Computed values

single Re atom on freestanding 1T-SnS2 monolayer with one S vacancy in the top S layer, where it lands from below
functional: r²SCAN+rVV10
Q_B(Re): 0.89 e
shortest Re-S distance: 2.19 Å
shortest Re-Sn distance: 2.70 Å

reaction Al(dmap)(CH3)* → Al(dmap)* + CH3* on Al/Cu-terminated η2-CuAl(001) (axes b < c < a), dmap: 1-dimethylamino-2-propoxide
functional: rev-vdW-DF2
remark: this method missed its lab check; the barrier may be too low, as DFT didn't follow the whole path
activation energy from the adsorbed reactant: 0.84 eV

freestanding (101)-oriented monoclinic HfO2 (P21/c) thin film with a thickness of 3 cation layers, bare
functional: r²SCAN+rVV10
remark: not checked against measurements; the film left that phase as it relaxed, and what it became depends on the search
surface excess energy per unit area relative to the parent crystal, averaged over both sides: 1.530 J/m²
energy with respect to the bulk monoclinic (P21/c) phase: 1299.6 meV per cation

self-trapped holes (a peroxide at charge +2) in amorphous Ga-Zn oxide (Ga:Zn = 2:1), Fermi level at the conduction band minimum, against the perfect film
functional: DD-PBE0
remark: a learned potential made the glass; not checked against measurements, and a related check on crystals missed
standard deviation of formation energies over sites, Fermi level at the valence band edge, charge state +2: 0.34 eV

vdW heterobilayer (top layer MgBr2, bottom layer HfSe2, 0° twist, AbC AbC stacking), sites lettered from the bottom, anions in capitals, strained to a common lattice
functional: HSE06 on r²SCAN+rVV10 geometries
remark: not checked against measurements
computed bandgap energy: 1.38 eV

zinc-blende InP, Os_In, charge +1
functional: DFT (r2SCAN)
remark: such values missed their lab check, which had only other elements; one k-point can split like atoms by about 0.3 eV
mean initial-state P 2p binding energy shift of 4 atoms at 2.3 Å from the defect centre, relative to the pristine crystal: 0.73 eV
mean initial-state In 3d binding energy shift of 11 atoms at 4.1 Å from the defect centre, relative to the pristine crystal: 0.27 eV

amorphous GaZnO_x (Ga/Zn = 1/2), Ga atom (neighbours O at 1.79, 1.85, 1.86 and 1.90 Å; nearest metal Ga at 2.77 Å), defect-free, quenched sample 6
functional: LAK ΔSCF on r²SCAN geometries
remark: not checked against measurements; a learned potential made the glass
ΔE_B(Ga 2p) with respect to the pristine-film Ga average: -0.20 eV

oxygen vacancy (V_O) close to the interface between amorphous Al2O3 and amorphous SiO2, 0.5 Å into the amorphous SiO2 from interface 1, at a site bonded to 1 Al + 1 Si, Fermi level at the VBM of amorphous Al2O3, against O2 molecules
functional: DFT (r2SCAN)
remark: one site in one model; a lower state of another sort isn't counted; not checked against measurements
defect formation energy in charge state +2: 3.07 eV

wurtzite-structured Zn0.67Mg0.33O(0001) thin film with hafnium (0001) top and bottom electrodes shorted together, 8 cation planes thick, ordered alloy with zigzag chains of the rarer cation, hcp Hf strained to fit the film, single domain
functional: r²SCAN+rVV10
remark: not checked against measurements
average out-of-plane polar off-centering of cations relative to anions in the bulk: 0.61 Å

Si-Si cleavage step in aqueous HF2⁻ etching of the silicon beneath the native oxide (modeled with the Si(OSiH3)(SiH3)2-SiH3 cluster), 3 further explicit waters, etchant at 1 mol/L, an alternative to the lowest path found, associative path
functional: ωB97M-V/C-PCM//B3LYP-D4
remark: this method missed its lab check
largest free energy barrier at 25 °C measured from the reactants or any preceding minimum: 85.8 kJ mol⁻¹

clean GaAs(110) surface, reaction Sb(CH3)3(g) → Sb(CH3)2* + CH3* (dissociative adsorption; Sb(CH3)2 goes to the As atom and CH3 to the Ga atom) at two top atoms that face each other across a trough (bare Ga and bare As), 1.35 nm² cell
functional: RPBE//r²SCAN+rVV10
remark: not checked against measurements
adsorption energy of the reactant before it reacts (negative values mean binding): -0.13 eV
energy of reaction, from isolated reactants to product: 0.32 eV

(0001)-oriented β-Si3N4 with 6.0 NH2 and 6.0 NH surface species per nm², band of the antisymmetric N-H stretch of weakly hydrogen-bonded NH2 bonded to Hf and Si (the lower in wavenumber of 2 such; one mode per cell) at the reacting site after the step N-H* + N-Hf(NH2)3* → (N)2Hf(NH2)2* + NH3 (earlier: HfCl4 binds at N-H and loses Cl as HCl, then NH3 replaces the grafted group's Cl with NH2, releasing HCl (three times)), 1.5 nm² cell
functional: r²SCAN+rVV10
remark: the product may have lower forms
avg. bond length (stretching bonds): 1.019 Å
bond-projected interatomic force constant in Cartesian coordinates: 39.3 eV/Å²
H-bond length d(H···N): 2.25 Å

free-standing 1T-HfSe2 monolayer with As at the Se site
functional: dielectric-dependent range-separated hybrid r²SCAN
remark: a shallow level, mostly set by the cell's size; depends on the cell's size; one charge is never the lowest in HSE06 (negative U); such values missed their lab check
acceptor ionization energy (−/0): 0.60 eV
(−/0) CTL below the CBM: 1.46 eV
(0/-1) transition level referenced to vacuum: -5.90 eV

wurtzite AlN, Si_Al–V_N center, net spin 1 μB at charge +1 and 0 μB at charge 0
functional: HISS + one-dimensional multiphonon theory with HSE06 coupling
remark: other routes probably dominate; depends on where the coupling is taken; such values missed their lab check badly, and real capture can be far faster
direct nonradiative multiphonon electron capture cross section at room temperature, initial charge state +1: 1.4e-20 cm²

TiSi2 (No. 63), free-standing (010) slab, 4.96 nm thick,, 36 atomic layers, both faces Si-terminated and cut 1.99 Å above the next Ti layer, 300 K, current along [001]
functional: PBEsol on rescaled r²SCAN geometries
remark: not checked against measurements
ballistic Landauer conductance per unit width at μ − E_F = -0.2 eV: 26.6 G₀/nm
ballistic Landauer conductance per unit width at μ − E_F = -0.1 eV: 26.6 G₀/nm
ballistic Landauer conductance per unit width at μ − E_F = +0.1 eV: 25.0 G₀/nm
ballistic Landauer conductance per unit width at μ − E_F = +0.2 eV: 24.6 G₀/nm

capacitor at V = 0 (film: wurtzite Al0.67Sc0.33N (0001), both electrodes: TiN (111) with Ti termination), 8 cation planes thick, ordered alloy with zigzag chains of the rarer cation, rock-salt TiN strained to fit the film, abrupt single-domain model, with Ru in place of the metal of the electrode's first plane at its top interface, polarized away from the top interface, at the interface that the polarization points toward
functional: r²SCAN+rVV10
remark: not checked against measurements; the electrode is strained by up to 5.6%; an electrode reconstructed
areal density of Sc(film)–Ti(electrode) contacts: 25.3 per nm²
d_min(Sc_film–Ti_electrode): 2.79 Å
average length of interfacial contacts between Sc atoms of the film and Ti atoms of the electrode: 3.67 Å
areal density of Al(film)–Ti(electrode) contacts: 21.7 per nm²
d_min(Al_film–Ti_electrode): 2.95 Å
average length of interfacial contacts between Al atoms of the film and Ti atoms of the electrode: 2.98 Å

*MoO2F2 → *MoO2F + *F on Mo(110) predosed with zinc to 14.3 atoms nm⁻², 1.12 nm² cell
functional: harmonic transition-state theory on rev-vdW-DF2
remark: this method missed its lab check on clean surfaces' barriers; may be too fast, as any rise to the separated fragments isn't counted
log10(k_1/s⁻¹), forward step, T = 200 °C: 7.7
log10(k_1/s⁻¹), forward step, T = 300 °C: 8.8
log10(k_1/s⁻¹), forward step, T = 400 °C: 9.5
log10 of the reaction probability per incident gas molecule at 300 °C: -0.1

adsorbate-free Pt (111) facet, surface Pt atom (bonded to 9 Pt, and to C of the adsorbate; 0.2 Å above the adsorbate-free surface's top heavy atom) beside the adsorbed product of the step AlMe2* → AlMe* + Me* (earlier: AlMe3 monomer dissociates at its bond to Me), coverage 0.94 per nm²
functional: RPBE ΔSCF on r²SCAN+rVV10 geometries
remark: its lab check passed, but had no case like this; one Me had left the Al atom beforehand, which the equation doesn't show; the program warned about the relaxation's electronic state; the product may have lower forms
Pt 4f7/2 binding energy (referenced to the Fermi level, calibrated to one measured line): 71.33 eV
ΔE_B(Pt 4f7/2) relative to the substrate line: 0.27 eV

reaction CH3* → CH2* + H* on Si-terminated Mo3Si(110) precovered with 7.4 CH3 per nm², 1.35 nm² cell
functional: optB88-vdW//rev-vdW-DF2
remark: the same calculation in rev-vdW-DF2 missed its lab check on clean surfaces' barriers; the layer has a lower arrangement that the search missed; the barrier may be too high, as the path starts above the reactants' lowest state
activation energy from the adsorbed reactant: 1.14 eV
transition-state energy relative to that on the clean surface, both referenced to the gas phase: 0.94 eV

ligand exchange between Nb(CH3O)5 and SiH3N(CH3)2 to give Nb(N(CH3)2)(CH3O)4 and SiH3OCH3 in the gas phase
functional: PW6B95-D3(BJ)//ωB97X-D3(BJ)
remark: not checked against measurements
Δ_rH(298 K): 5.7 kJ mol⁻¹

the reaction HCl* → Cl* + H* on Si-terminated PtSi(011) (axes b < a < c) precovered with 6.3 Cl per nm², 1.58 nm² cell
functional: harmonic transition-state theory on optB88-vdW//rev-vdW-DF2
remark: the same calculation in rev-vdW-DF2 missed its lab check on clean surfaces' barriers; the layer rearranges into a higher form than its reference, and a lower one may exist; the surface itself rearranges
log10 k_b (s⁻¹ per site, unit coverages) at 300 °C: 6.2

reaction Ru(acac)2(CO)2* → Ru(CH3C(O)CHC(CH2)O)(acac)(CO)2* + H* on Ru(10-15) precovered with 8.9 H per nm², 1.69 nm² cell, acac: acetylacetonate
functional: rev-vdW-DF2
remark: this method missed its lab check on clean surfaces' barriers; any barrier to entering the layer is left out
TS energy vs. gas-phase reactant: -1.95 eV

monoclinic P21/c ZrO2 co-doped with Mg (6.25%) and Ta (12.5%) on the cation sublattice, stress-free, one quasi-random Zr26Ta4Mg2O64 cell
functional: r²SCAN+rVV10
remark: not checked against measurements
tr(ε_∞)/3: 4.88

Σ17 (530)[001] symmetric tilt boundary of a diamond-cubic germanium bicrystal
functional: hybrid DFT (HSE06)
remark: from thin grains and few k-points, so it can be tenths of an eV off
computed Eg: 0.55 eV
highest occupied level relative to the bulk valence band maximum: -0.10 eV
lowest unoccupied state energy referenced to the bulk conduction-band minimum: -0.27 eV